a Si dangling bond (backed by three C) near the interface of SiO2 on 4H-SiC(11-20), 0.8 Å into the 4H-SiC from interface 2, total charge +1, reaction: Si-H + H in a bond of the channel → bare Si + H2
functional: DFT-r2SCAN
remark: one path at one site in one model; an end point may not be fully relaxed; the path dips below its start; the same calculation in HSE06 missed its lab check
energy of the initial state relative to the neutral dangling bond alone, H2 in the gas and a hole at the valence edge of 4H-SiC: -0.36 eV

dangling bond of Si3≡C• type near the Al$_{2}$O$_{3}$/4H-SiC(0001) interface, 1.0 Å into the 4H-SiC from interface 2, the C face, (000-1), of 4H-SiC against Al2O3, total charge +1, reaction: among the atoms of C-H + H in a bond of the channel, a step that breaks C-Si, C-H and Si-H and forms C-H, C-Si and O-Al
functional: DFT-r2SCAN
remark: one path at one site in one model; the same calculation in HSE06 missed its lab check
energy of the initial state relative to the neutral dangling bond alone, H2 in the gas and a hole at the valence edge of 4H-SiC: -1.57 eV
energy of the final state relative to the neutral dangling bond alone, H2 in the gas and a hole at the valence edge of 4H-SiC: -1.10 eV